Computed values

[r2SCANh] monoclinic Sr2Zn3(PO4)2(TeO3)2 [P21/c]: net magnetization = 0.00 μ_B/atom
[HSE06] monoclinic Ba2SrY2Cu2PtO10 [C2/m] (remark: without scattering by spins): κ_lat (a axis, 300 K, HSE06 BTE) = 3.20 W/m·K, lattice contribution to the thermal conductivity along b at 300 K (Boltzmann transport, HSE06 hybrid functional) = 3.89 W/m·K, c-axis κl at T = 300 K obtained by solving the BTE at the HSE06 level = 3.40 W/m·K, mean phonon thermal conductivity κph at 300 K for isotopically pure material (Boltzmann transport, HSE06) = 3.40 W/m·K, lattice contribution to the thermal conductivity at 300 K, maximum over all directions (Boltzmann transport, HSE06) = 3.89 W/m·K
[r2SCAN] orthorhombic Sr2Au5Zn5(100) slab [Cmmm]: work function = 4.02 eV
[HSE06] tetragonal AgCuHgSiSe4 [I-4]: theoretical minimum direct energy gap = 0.86 eV
[r2SCAN] tetragonal NiZnAl4 [I4/mcm], spin-orbit: if heavy: r2SCAN resistivity of a square wire of width 8 nm at 300 K, including any spin-orbit correction = 26.7 μΩ-cm
[r2SCAN with the gap of HSE06, with independent particles] Cs4HfO4 [P21/c]: largest principal refractive index at 532 nm = 1.81
[r2SCAN] cubic ordered In1.5Al0.5O3 [Ia-3]: modulus of rigidity = 79 GPa, modulus of elasticity = 208 GPa
[r2SCAN] hexagonal MgHfB4 [P6/mmm]: mass density = 6.94 g/cm3, energy above the lowest-energy combination of other phases = 30 meV atom⁻¹, cohesive energy per atom = 6.08 eV per atom, total density of states (TDOS) at EF = 0.11 per eV per atom
[r2SCAN+U] monoclinic CuFeO3 [C2/m]: E_form = -1.04 eV per atom
[PBEsol] V2WCr [Immm]: modulus of rigidity = 70 GPa, modulus of elasticity = 192 GPa
[G0W0@r2SCAN (with r2SCAN's spin-orbit coupling added)] orthorhombic Sr3Sn2O7 [Cmc21]: theoretical direct QP gap (G₀W₀+SOC) = 4.89 eV, theoretical G₀W₀+SOC gap difference Eg(direct) − Eg(fundamental) = 0.18 eV
[r2SCAN+rVV10] Ca2SiSe4 [Pnma]: κL along a at 300 K (BTE, r2SCAN) = 1.55 W/m·K, component of the lattice thermal conductivity tensor along b at 300 K (DFT-r2SCAN, BTE) = 2.38 W/m·K, κph ∥ c (300 K, BTE, r2SCAN) = 3.15 W/m·K, κ-weighted median phonon MFP (r2SCAN, BTE, 300 K) = 30.3 nm, κL (avg., isotopically pure, 300 K, r2SCAN-BTE) = 2.42 W/m·K, r2SCAN BTE 4ph share of heat-carrying phonon scattering at T = 300 K = 10.3 %